Calculated properties

monoclinic SnSiGe₄N₈ (Pm, #6) | r2SCAN | mean electron effective mass 0.27 m_e
Ti2Si3C5 (I-4m2) | BEEF-vdW | mean electron effective mass 0.48 m_e
VNbO5 (P4/nmm) | PBEsol+U+D3(BJ)-ATM (remark: doubtful) | mean electron effective mass 1.77 m_e
orthorhombic Pt₂CaBaO₆ (Amm2, #38) | PBEsol | mean electron effective mass 1.39 m_e
monoclinic Cd₂SrRbKS₄ (Cm, #8) | SG4 | mean electron effective mass 0.28 m_e
orthorhombic SnGeSi₂O₈ (Cmm2, #35) | LDA | mean electron effective mass 0.32 m_e
In2S2Te (I41md) | PBEsol | mean electron effective mass 0.21 m_e
orthorhombic Ag₂RbKO₄ (Amm2, #38) | PBEsol | mean electron effective mass 1.27 m_e